DFT results

Within HSE06, Cu_{Si} in 4H-SiC (space group P6_3mc) (lattice site of multiplicity 2 and Wyckoff letter b, bonded to 4 C, bond lengths averaging 1.89 Å) is found to have a distance from the Cu atom to its nearest neighbour, C (charge -2) of 2.01 Å, a displacement of the Cu atom from the lattice site (charge -2) of 0.01 Å, a distance from the Cu atom to its nearest neighbour, C (charge -3) of 2.04 Å and a displacement of the Cu atom from the lattice site (charge -3) of 0.01 Å.